First-principles data

formula & space group & theory & ΔE$_f$ [eV/atom] \\
\hline
Ba₂AuN & R3̄m, No. 166 & HSE & -0.51 \\